First-principles data

| formula | theory | remark | bond dissociation energy at 0 K [eV] |
|---|---|---|---|
| gas-phase dissociation W(SiMe3)F5 → W(SiMe3)F4 + F | B2GP-PLYP-D3(BJ)//ωB97X-D3(BJ) | not checked against measurements | 4.28 |
| gas-phase dissociation BMe3 → BMe2 + CH3 | PBE0-D3(BJ)//ωB97X-D3(BJ) | not checked against measurements | 4.29 |